formula, space group, case, functional, remark, electron band mass [m_e], lab value
RbAlP, C2/m, -1.6% uniaxial strain along [010], GLLB-SC, -, 0.55, -
yttrium(III) phosphate, P6222, -, LAK, -, 0.60, -
Ga2B2N3As, Imm2, -, rev-vdW-DF2, -, 0.94, -
MgAlInS2Te2, C2, -, PBEsol+D3(BJ), -, 0.26, -
PbCd3S4, Cc, -, PBEsol+D3(BJ), -, 0.38, -
AuS2Cl, C2221, "+1% [100] uniaxial strain, lateral dimensions fixed", PBEsol+D3, -, 0.45, -
LiLuNiGe, F-43m, -, LAK, -, 0.49, -
fcc argon, Fm-3m, -0.8% equibiaxial strain in (111), rVV10, -, 0.53, "unstrained Ar (solid, Fm-3m): electron mass = 0.45 m_e (from Wannier series of methyl iodide impurity, impurity absorption spectra)"
C6HF5O, Cc, -, LDA, -, 0.99, -
Al4SnSiSe2, I-4, -, HSE06, -, 0.35, -
HfVO4, C2/m, -, mBEEF, doubtful, 4.38, -
demicheleite-(Br) (bismuth thiobromide), Pnma, +1.2% equibiaxial strain in (010), r2SCAN+D3(BJ), -, 0.43, -
KAlSe2, I4/mcm, -1.2% biaxial strain in the (001) plane, r2SCAN, -, 0.24, -
K2MgZrSe3S, C2/m, "C2/m ordering, 50% unlike pairs", SCAN+rVV10, doubtful, 0.53, -
Sn3P4, P-43m, -0.8% equibiaxial strain in (111), mBJ, -, 0.35, -
InScZnO4, R3m, -1% biaxial strain in the (0001) plane, PBEsol, -, 0.27, -
BeMg6Te7, R3, -, HSE06, -, 0.18, -
MgZn5SeTe5, P3m1, -, LDA, -, 0.09, -
C5FeO5, C2/c, -, rVV10, -, 4.64, -
dimorphite (tetraarsenic trisulfide), -, -1% equibiaxial strain in (001), mBEEF, -, 1.28, -
Ag2SiSeTe2, Cmc21, +1.6% equibiaxial strain in (100), TPSS, doubtful: the gap is so narrow that the bands may be inverted, 0.10, -
Au2CdGeS4, Pmn21, +0.8% equibiaxial strain in (100), r2SCAN, -, 0.47, -
Rb2SiH6, Fm-3m, -2% equibiaxial strain in (111), r2SCAN, -, 0.44, -
CdIn2S4, R-3m, on the lattice of CdBi2S4, HLE16, -, 0.48, unstrained CdIn2S4 (Fd-3m): electron mass = 0.17 m_e (Faraday effect)